{"compound": "a bilayer of PtSSe (S-Pt-Se from the bottom) on SnS2 in AbC AcB stacking", "system": "sites lettered from the bottom, anions in capitals, strained to a common lattice", "method": "rev-vdW-DF2", "remark": "not checked against measurements; sensitive to the choice of valence shells", "distance from the top atomic plane of the lower layer to the bottom atomic plane of the upper layer [angstrom]": 2.902}
{"compound": "reaction Mo(CH2CHCH2)Cp(CO)2* → Mo(CH2CHCH2)Cp(CO)* + CO* on Mo(110) precovered with 4.6 O per nm²", "system": "in-plane cell area 1.75 nm²", "method": "harmonic transition-state theory on rev-vdW-DF2", "remark": "this method missed its lab check on clean surfaces' barriers; may be too fast, as any rise to the separated fragments isn't counted", "log₁₀ of the forward rate constant k_f (s⁻¹) at 200 °C": 8.9, "log₁₀ of the forward rate constant k_f (s⁻¹) at 300 °C": 9.6, "log₁₀ of the forward rate constant k_f (s⁻¹) at 400 °C": 10.1}
{"compound": "amorphous SiO₂ with 4.1 OH/nm²", "system": "band of the Si-O stretch of OH bonded to Si (mixed with the bend of OH bonded to Si; motion of the slab's own bonds; the higher in wavenumber of 2 such; one mode per cell) at the reacting site after the step O-H* + SiCl4 → O-SiCl3* + HCl, in-plane cell area of 1.5 nm²", "method": "r²SCAN+rVV10", "remark": "one small patch, and a learned potential made the glass; the product may have lower forms", "d_avg of the bonds involved in the stretching mode [angstrom]": 1.630, "Cartesian interatomic force constant along the bond [eV/Å²]": 26.0}
{"compound": "periodic (100) heterostructure of rutile-structured TiO₂ and SnO₂", "system": "7/1 cation-layer period, stress-free, P2/m symmetry, axes of the parent rutile cell", "method": "PBEsol on r²SCAN+rVV10 geometries", "remark": "not checked against measurements; the rutile cell can't hold a distortion that may lower it", "average BEC of O along a [e]": -2.95, "mean Born effective charge Z*_bb of O [e]": -3.01, "average dynamical effective charge of oxygen in the c direction [e]": -3.62}
{"compound": "Ni at the Σ7 (111) twist grain boundary in fcc Cu", "system": "substituting for Cu, 0.86 solute atoms per nm²", "method": "PBEsol + Landauer transport", "remark": "the same calculation in r2SCAN missed its lab check on pure metals' clean boundaries; the solute hardly binds there; the solute's site lies off the boundary plane; the solute changed the boundary's structure; may not be converged", "excess specific resistance relative to the clean boundary [fΩ m²]": 0.012, "RA [fΩ m²]": 0.117, "average probability of electron reflection [%]": 11.6, "Landauer conductance divided by cross-sectional area [×10¹⁵ S/m²]": 0.9857}
{"compound": "the reaction Ti(N(CH3)2)3Cp(g) + 2 SiHCl3(g) + 8 H2(g) → TiSi2(s) + 3 HCN(g) + 8 CH4(g) + 6 HCl(g)", "method": "optB88-vdW//rev-vdW-DF2", "remark": "this method missed its lab check, putting depositions too far uphill", "reaction energy (electronic) [eV]": 3.55, "Gibbs reaction energy at 200 °C, all gases at 1 bar each [eV]": -0.76, "Gibbs reaction energy at 300 °C, all gases at 1 bar each [eV]": -1.73, "Gibbs reaction energy at 400 °C, all gases at 1 bar each [eV]": -2.66}
{"compound": "ordered Hf₀.₅Zr₀.₅O₂", "space_group": "Pc, No. 7", "system": "nearest-neighbor La_Hf–v_O pair, polar orthorhombic phase, Hf and Zr in alternate (001) planes, charge 0, spin 1/2, on the O site with 2 Hf and 1 Zr at a mean 2.11 Å, about C1 symmetry, nucleus: O with 2 Hf at 2.03 to 2.24 Å and 1 Zr at 2.15 Å, 4.02 Å from the atom with the most spin", "method": "HSE06", "p contribution to the site's PAW-sphere spin magnetisation [electrons]": 0.008}
{"compound": "step SiH₄* + Br* -> SiH₃* + HBr* on Si-terminated tetragonal WSi₂(112) at 6.4 Br per nm² precoverage", "system": "in-plane cell area 1.24 nm²", "method": "rev-vdW-DF2", "remark": "this method missed its lab check on clean surfaces' barriers; the layer has a lower arrangement that the search missed; the barrier may be too high, as the path starts above the reactants' lowest state; the surface itself rearranges; the layer rearranges into a higher form than its reference, and a lower one may exist", "ΔΔE_TS (covered − clean, each vs. gas phase) [eV]": 1.55}